DFT results

RPBE//r²SCAN+rVV10 gives the etch step (*N)SiF3 + H2O(g) → *NH + SiF3(OH)(g) (H2O breaking the last Si-N back bond; once the site has reacted with 2 HF) on a-Si3N4 with 4.3 NH2/nm² and 4.3 NH/nm² (at the Si that starts bonded to F at 1.58, F at 1.58, F at 1.58 and N at 1.67 Å, whose 1.67 Å bond breaks, 1.16 nm² cell) (remark: not checked against measurements; one patch of a glass that a learned potential made; one site of one small amorphous model; the surface is metastable, as it has a lower form) an E_ads of the reactant (negative if bound) of -0.03 eV.
HSE06-D3(BJ)//r²SCAN+rVV10 gives the etch step H2O2(g) → H2O (near the surface, with no covalent bond to it) + O (on the site's own Si and its neighbour Si), with the surface's Si-Si (the named bond) parted (the first reaction of H2O2 near the Si-Si chain bond of (*Si)(*SiH)Si(OH)2; once the site has reacted with 1 H2O) on (110)-oriented silicon in which every top surface atom carries one H atom (1.25 nm² cell) (remark: not checked against measurements) an E_ads of the reactant (negative if bound) of -0.55 eV and a reaction energy from separated reactants to product of -5.42 eV.
rev-vdW-DF2//r²SCAN+rVV10 predicts that the reaction GeH3(g) + H* → GeH4(g) (abstraction by a radical) at a surface Ge atom on (2×1) phase of H-covered Ge(001) (2.56 nm² cell) (remark: not checked against measurements) has a reactant adsorption energy (negative if bound) of -0.16 eV, an E(separated products) − E(separated reactants) of -0.67 eV, a reaction energy to the adsorbed product state, referenced to the separated reactants, before desorption of -0.88 eV and an E_des (product) of 0.21 eV.
HSE06-D3(BJ)//r²SCAN+rVV10 with a ωB97M-V cluster correction predicts that the etch step (*O)SiF3 + COF2(g) → *OCOF + SiF4(g) (COF2 breaking the last Si-O back bond; once the site has reacted with 2 HF) on amorphous SiO2 with an areal fluorine density of 4.1 atoms/nm² (at the Si that starts bonded to F at 1.56, F at 1.57, F at 1.57 and O at 1.60 Å, whose 1.60 Å bond breaks, 1.45 nm² cell) (remark: not checked against measurements; one patch of a glass that a learned potential made; one site of one small amorphous model; the surface is metastable, as it has a lower form) has an E_ads of the reactant (negative if bound) of -0.32 eV, a net energy change from isolated reactants to isolated products of 0.23 eV and an E(adsorbed products) − E(separated reactants) of -0.17 eV.
r²SCAN+rVV10 gives the reaction O-H* + Si(NCO)4 → O-Si(NCO)3* + HNCO (first ligand exchange) on (0001) surface of α-Al2O3, hydroxylated with 15.3 bridging OH per nm² (1.37 nm² cell) (remark: not checked against measurements) an E_ads before reaction (negative = bound) of -0.99 eV, a net energy change from isolated reactants to isolated products of -0.67 eV, a reaction energy from separated reactants to separated products at the most favorable site found of -1.14 eV, a ΔE_rxn from separated reactants to products still adsorbed on the surface of -1.36 eV and an energy cost of releasing the product molecule from the surface into the gas phase of 0.69 eV.